* Cu2CdSiSeS3 (Cm, monoclinic): r²SCAN+rVV10 surface area fraction of the dominant form on the equilibrium crystal shape 25 %
* copper aluminum sulfide Cu2AlS3 (Cc, monoclinic): r²SCAN+rVV10 (remark: 50% if the elements aren't told apart) surface area fraction of the dominant form on the equilibrium crystal shape 26 %
* TiNb4Mo3 (R-3m): r²SCAN (remark: 62% if the elements aren't told apart) surface area fraction of the dominant form on the equilibrium crystal shape 32 %
* intermetallic Fe2Co3Ga (P-3m1, trigonal): r²SCAN (remark: 58% if the elements aren't told apart) surface area fraction of the dominant form on the equilibrium crystal shape 30 %
* intermetallic Ti2NbMo2 (R-3m, rhombohedral): r²SCAN (remark: 49% if the elements aren't told apart) surface area fraction of the dominant form on the equilibrium crystal shape 26 %
* intermetallic Mn2Zn5 (C2/c, monoclinic): r²SCAN (remark: 40% if the elements aren't told apart) surface area fraction of the dominant form on the equilibrium crystal shape 21 %
* intermetallic Li6TlSn (R-3m, rhombohedral): r²SCAN+rVV10 (remark: 34% if the elements aren't told apart) surface area fraction of the dominant form on the equilibrium crystal shape 26 %
* In4Se3S2 (P21/m): r²SCAN+rVV10 surface area fraction of the dominant form on the equilibrium crystal shape 50 %, Wulff shape flatness 2.56, degree of sphericity of the equilibrium crystal habit 0.78
* Li2Cu3Ge (R-3m): r²SCAN+rVV10 (remark: 43% if the elements aren't told apart) surface area fraction of the dominant form on the equilibrium crystal shape 28 %
* Sc6Sb5Te (C2/m, monoclinic): r²SCAN (remark: 100% if the elements aren't told apart) surface area fraction of the dominant form on the equilibrium crystal shape 67 %
* Y2SiSe (I41/amd): r²SCAN (remark: 87% if the elements aren't told apart) surface area fraction of the dominant form on the equilibrium crystal shape 56 %
* intermetallic V5Mn6Ga (Immm, orthorhombic): r²SCAN (remark: 58% if the elements aren't told apart) surface area fraction of the dominant form on the equilibrium crystal shape 34 %
* intermetallic Ta7Mo (Cmmm, orthorhombic): r²SCAN (remark: 60% if the elements aren't told apart) surface area fraction of the dominant form on the equilibrium crystal shape 23.7 %
* bismuth indium selenide Bi4InSe7 (P3m1, trigonal): r²SCAN+rVV10 surface area fraction of the dominant form on the equilibrium crystal shape 68 %, elongation of the Wulff shape 1
* Fe6CoSi (P4/mmm): r²SCAN+rVV10 (remark: 36% if the elements aren't told apart) surface area fraction of the dominant form on the equilibrium crystal shape 20 %
* Sc4SiSe3 (I4/mmm, tetragonal): r²SCAN+rVV10 (remark: 88% if the elements aren't told apart) surface area fraction of the dominant form on the equilibrium crystal shape 57 %